Simulation summary

Ba3CaMn4F16 (space group Cm) was studied in r2SCAN, where its computed gap between filled and empty bands at the mesh's k-points, which can be wider than the band gap (0 if under 0.1 eV) equals 2.85 eV.